LuOCl in P4/nmm was studied in PBE, where its atomic volume equals 19.7 Å³/atom.